## adsorbate-free rutile-type TiO2(110), ordered monolayer of the sulfonic acid C4H10O3S (R-SO3H → RSO3* + H*, R = butyl, H* on a surface anion), 3.49 × 10¹⁴ molecules/cm², 2 per cell
BEEF-vdW on rev-vdW-DF2 geometries results
remark: not checked against measurements; sensitive to the slab's thickness
ΔE_rxn per molecule (vs uncoated surface + gas, negative if favourable): -1.62 eV

## Si(111), with one OH on each top Si atom, ordered monolayer of the aminosilane C22H49NSi (O-H* + R-SiMe2(NMe2) → O-SiMe2R* + HNMe2, R = octadecyl), 3.13 × 10¹⁴ molecules/cm², 2 per cell
r2SCAN+rVV10 on rev-vdW-DF2 geometries results
remark: not checked against measurements
ΔE_rxn per molecule (vs uncoated surface + gas, negative if favourable): -1.78 eV

## clean (10-10) facet of GaN, ordered monolayer of the phosphonic acid C8H19O3P (R-PO(OH)2 → RPO3H* + H*, R = octyl, H* on a surface anion), 4.06 × 10¹⁴ molecules/cm², 2 per cell
r2SCAN+rVV10 on rev-vdW-DF2 geometries results
remark: not checked against measurements; protons moved, so the layer isn't quite the equation's product
ΔE_rxn per molecule (vs uncoated surface + gas, negative if favourable): -5.20 eV

## adsorbate-free rutile-type SnO2(110), ordered monolayer of the carboxylic acid C12H22O2 (R-COOH → RCOO* + H*, R = undec-10-enyl, H* on a surface anion), 2.33 × 10¹⁴ molecules/cm², 1 per cell
BEEF-vdW on rev-vdW-DF2 geometries results
remark: not checked against measurements; sensitive to the slab's thickness
ΔE_rxn per molecule (vs uncoated surface + gas, negative if favourable): -2.88 eV

## bare tetragonal W2N(001), of the β-Mo2N type, ordered monolayer of the amine C18H39N (R-NH2 → RNH2*, R = octadecyl), 3.64 × 10¹⁴ molecules/cm², 2 per cell
optB88-vdW on rev-vdW-DF2 geometries results
remark: not checked against measurements; the uncoated surface has a lower, rebuilt form
ΔE_rxn per molecule (vs uncoated surface + gas, negative if favourable): -3.46 eV

## pristine (111) facet of Ir, ordered monolayer of the carboxylic acid C3H6O2 (R-COOH → RCOO* + ½ H2, R = ethyl), 5.24 × 10¹⁴ molecules/cm², 1 per cell
optB88-vdW on rev-vdW-DF2 geometries results
remark: not checked against measurements; a thicker slab probably binds a little more strongly
ΔE_rxn per molecule (vs uncoated surface + gas, negative if favourable): -1.08 eV

## pristine (0001) facet of Ti, ordered monolayer of the amine C10H6F17N (R-NH2 → RNH2*, R = 1H,1H,2H,2H-perfluorodecyl), 2.69 × 10¹⁴ molecules/cm², 1 per cell
r2SCAN+rVV10 on rev-vdW-DF2 geometries results
remark: not checked against measurements; r2SCAN+rVV10's magnetism here may be an artefact; without spin, though the layer may be magnetic
ΔE_rxn per molecule (vs uncoated surface + gas, negative if favourable): -2.19 eV

## bare tetragonal SrTiO3(001), TiO2-ended, ordered monolayer of the alcohol C12H26O (R-OH → RO* + H*, R = dodecyl, H* on a surface anion), 3.3 × 10¹⁴ molecules/cm², 1 per cell
BEEF-vdW on rev-vdW-DF2 geometries results
remark: not checked against measurements
ΔE_rxn per molecule (vs uncoated surface + gas, negative if favourable): -2.01 eV

## clean (110) facet of RuAl, ordered monolayer of the alkyne C6H10 (R-C≡CH → RCC* + ½ H2, R = butyl), 3.99 × 10¹⁴ molecules/cm², 1 per cell
BEEF-vdW on rev-vdW-DF2 geometries results
remark: not checked against measurements; r2SCAN+rVV10's magnetism here may be an artefact
ΔE_rxn per molecule (vs uncoated surface + gas, negative if favourable): -2.02 eV
work function of the bare surface: 4.91 eV

## bare monoclinic WO3(001), ordered monolayer of the thiol C11H25NS (R-SH → RS* + H*, R = 11-aminoundecyl, H* on a surface anion), 1.84 molecules per nm², 1 per cell
BEEF-vdW on rev-vdW-DF2 geometries results
remark: not checked against measurements; protons moved, so the layer isn't quite the equation's product
ΔE_rxn per molecule (vs uncoated surface + gas, negative if favourable): -1.27 eV

## pristine (111) facet of Al, ordered monolayer of the phosphonic acid C6H7O3P (R-PO(OH)2 → RPO3H* + ½ H2, R = phenyl), 4.84 × 10¹⁴ molecules/cm², 2 per cell
optB88-vdW on rev-vdW-DF2 geometries results
remark: not checked against measurements; a thicker slab binds a little more weakly
ΔE_rxn per molecule (vs uncoated surface + gas, negative if favourable): -3.09 eV

## clean monoclinic HfO2(001), ordered monolayer of the sulfonic acid C10H5F17O3S (R-SO3H → RSO3* + H*, R = 1H,1H,2H,2H-perfluorodecyl, H* on a surface anion), 2.53 × 10¹⁴ molecules/cm², 2 per cell
r2SCAN+rVV10 on rev-vdW-DF2 geometries results
remark: not checked against measurements; the surface may rebuild to a lower form; includes a rearrangement of the surface
ΔE_rxn per molecule (vs uncoated surface + gas, negative if favourable): -4.18 eV